Simulation summary

With r2SCAN, we obtain for Y6Cu2Zn3Ag in I4mm (remark: doubtful: the k-mesh, or the interpolation on it, may be too coarse) an energy of mixing from Y3CuZn2 and Y3CuAg2 in the P4/mmm structure of 1.534 meV/atom.